Task: estimate the DFT-r2SCAN result for an O atom (bonded to 1 In, 1 Ga and 1 Zn; to 1 In, 1 Ga and 2 Zn without the defect; 2.65 Å from the defect) at interstitial H (charge +1; as a hydroxyl; nearest metals Zn at 2.5 Å, In at 2.6 Å, Zn at 2.6 Å, Ga at 2.7 Å and Zn at 2.9 Å) in low-density non-crystalline InGaZnO$_{4}$ (mass density 5.53 g/cm³) (remark: such values missed their lab check; a learned potential made the glass; the structure isn't a minimum in HSE06; includes a lasting rearrangement of the glass).
Answer: oxygen-17 quadrupolar coupling C_Q 5.36 MHz and asymmetry parameter η of the electric field gradient tensor 0.48

Q: What does rev-vdW-DF2//r2SCAN+rVV10 give for the etch step (*O)3Si(CF3) + HF(g) → (*O)3SiF + CHF3(g) (HF replacing CF3) on SiO$_{2}$(101) surface in the α-cristobalite phase with a silanol number of 4.9 OH/nm² (single silanols) (lateral cell size: 1.63 nm²) (remark: r2SCAN+rVV10 missed its lab check on barriers)?
A: The E$_{a}$ (from the adsorbed state) is 2.33 eV, the ΔE$_{TS}$ vs. isolated reactants is 1.72 eV and the energy barrier for the back reaction from the adsorbed product complex is 3.65 eV.